Simulation summary

We ran RPBE on rescaled rev-vdW-DF2 geometries on Ni substituting for one Ti atom 4.2 Å beneath the Si-terminated (021) surface of C49-TiSi2 (lattice parameters a < c < b) (remark: the same calculation in rev-vdW-DF2 missed its lab check on pure metals; the real surface would probably be partly covered by its own adatoms) and found that its substitution energy (Ni taken from ferromagnetic solid Ni, Ti returned to solid Ti) is 2.41 eV and its segregation energy (from the like site 4.5 Å deep, negative if this site is favored) is 0.07 eV.

We ran RPBE on rescaled rev-vdW-DF2 geometries on Rh in place of one Ru atom 4.6 Å below the Ru(10-10) surface (remark: the same calculation in rev-vdW-DF2 missed its lab check on pure metals) and found that its substitution energy (Rh taken from solid Rh, Ru returned to solid Ru) is -0.05 eV.